{"formula": "V3B8", "sg": "C2/m", "xc": "PBEsol", "net magnetic moment μ [μB/atom]": 0.00}
{"formula": "LiSH", "sg": "P4/nmm", "xc": "HSE06", "calculated energy band gap [eV]": 3.94}
{"formula": "AlCr(BO3)2", "sg": "R-3", "case": "temperature: 300", "xc": "r²SCAN+U", "Γ_4ph/Γ_total of heat-carrying phonons at room temperature (r2SCAN+U, BTE) [%]": 2.4, "thermal-conductivity-weighted median phonon mean free path Λ50 at room temperature (Boltzmann transport, r2SCAN with Hubbard U) [nm]": 57.9}
{"formula": "NaTlSe", "sg": "F-43m", "xc": "r²SCAN+rVV10", "net magnetic moment μ [μB/atom]": 0.00}
{"formula": "calcium polonide", "sg": "P63/mmc", "case": "temperature: 900, bands: hse06, carriers: electrons, doping: 19", "xc": "perturbation theory (r²SCAN)", "optical dielectric constant (AMSET input)": 6.8}
{"formula": "Sr2AgO3", "sg": "Immm", "xc": "r2SCAN", "G [GPa]": 51, "Young's modulus (Y) [GPa]": 130}
{"formula": "LiMgP7", "sg": "P213", "xc": "an optimally tuned hybrid", "calculated energy band gap [eV]": 2.17}
{"formula": "Cs2MgP2O6", "sg": "R-3m", "xc": "HSE06", "calculated energy band gap [eV]": 6.46}
{"formula": "FeZn7(331)", "sg": "Fm-3m", "xc": "r2SCAN", "specific surface energy [J m⁻²]": 1.06}
{"formula": "RuTa2O6(111)", "sg": "P42/mnm", "xc": "r2SCAN", "remark": "may be polar", "specific surface energy [J m⁻²]": 1.71}
{"formula": "alpha-quartz silicon dioxide", "sg": "P3121", "xc": "r2SCAN", "K0 [GPa]": 38, "expt.": "bulk modulus 36.6 GPa (quartz, isotropic polycrystalline average)"}
{"formula": "Au2Sn(01-11)", "sg": "P-3m1", "xc": "r²SCAN+rVV10", "E_vac − EF [eV]": 4.64}
{"formula": "Y3ScSi4O14", "sg": "P2", "xc": "r2SCAN", "G [GPa]": 65, "Young's modulus (Y) [GPa]": 171}
{"formula": "aluminum trifluoride", "sg": "Im-3", "xc": "DD-RSH-CAM", "calculated Eg^dir − Eg (DD-RSH-CAM) [eV]": 0.00}
{"formula": "MgNbRuIn", "sg": "F-43m", "xc": "r²SCAN+rVV10", "K0 [GPa]": 156}
{"formula": "CdGa4P4S", "sg": "R3m", "xc": "DD-r²SCANH with spin-orbit coupling", "offset of the lowest direct gap above the band gap computed with DD-r²SCANH [eV]": 0.00}
{"formula": "silicon(IV) selenide", "sg": "I-42d", "case": "gap: HSE06, wavelength: 193, period: 100, width: 30, height: 150", "xc": "an index that was given by hand", "remark": "a lower bound, with an index that was given by hand", "wire-grid polarizer extinction ratio at 193 nm [dB]": 64.4}
{"formula": "cadmium diarsenide", "sg": "Pna21", "xc": "HSE06", "calculated energy band gap [eV]": 1.65, "expt.": "CdAs2 (I4122): band gap 1.0 eV (approximate value, crystalline)"}
{"formula": "Ti2AlN MAX phase", "xc": "Meep, on r²SCAN", "wire grid polariser extinction ratio (ER) at 365 nm [dB]": 24.2, "wire-grid pass-axis transmission (365 nm) [%]": 65}
{"formula": "BaNbO3(110)", "sg": "P23", "xc": "r2SCAN", "remark": "perhaps lowered by a distortion", "specific surface energy [J m⁻²]": 0.84}
{"formula": "ThFeCoSi2", "sg": "I-4m2", "xc": "PBEsol", "net magnetic moment μ [μB/atom]": 0.00}
{"formula": "Mo2Si", "sg": "I4/mcm", "xc": "r2SCAN", "enthalpy of formation [eV/atom]": -0.32}
{"formula": "SrSnN2", "sg": "R-3m", "xc": "r²SCAN+rVV10", "mass per unit volume [g/cm^3]": 6.80, "energy above the convex hull of competing phases [meV/atom]": 61, "crystal binding energy relative to isolated atoms [eV/atom]": 4.26}
{"formula": "Al6WO12", "sg": "P-1", "xc": "HSE06", "atomic volume [A^3/atom]": 9.9}
{"formula": "CeHf7O16", "sg": "P-42m", "case": "temperature: 300", "xc": "Boltzmann equation in PET-OMat, on a structure that the potential relaxed and DFT didn't", "orientationally averaged κph at room temperature from the BTE with MLIP force constants [W/(m·K)]": 7.72, "maximum directional lattice thermal conductivity κ_lat at room temperature (BTE with MLIP force constants) [W/(m·K)]": 9.39, "lattice thermal conductivity along the least conductive direction at room temperature (BTE, machine-learned potential) [W/(m·K)]": 4.38, "max/min LTC anisotropy at room temperature (MLIP-BTE)": 2.15, "average lattice thermal conductivity without isotope scattering at room temperature from the Boltzmann transport equation with a machine-learned interatomic potential [W/(m·K)]": 7.74, "mean relative phonon linewidth at room temperature (BTE, machine-learning potential) [%]": 2.12}
{"formula": "WBe2", "sg": "Fd-3m", "xc": "r2SCAN", "K0 [GPa]": 230}
{"formula": "Nd2BiO2", "sg": "I4/mmm", "xc": "r²SCAN+rVV10", "K0 [GPa]": 72}
{"formula": "CdIn3AsSe4", "sg": "C2221", "xc": "r²SCAN, of the electrons alone, at long wavelengths", "birefringence": 0.083, "n": 2.764}
{"formula": "δ-NiIn", "xc": "r2SCAN", "atomic volume [A^3/atom]": 15.1}
{"formula": "ScOF", "sg": "P-6m2", "xc": "HSE06", "calculated energy band gap [eV]": 5.62}
{"formula": "ScMgAl2", "sg": "P42/mmc", "xc": "r²SCAN+rVV10", "K0 [GPa]": 76}
{"formula": "Bi7Pt10O24", "sg": "P1", "xc": "r2SCAN", "enthalpy of formation [eV/atom]": -0.88}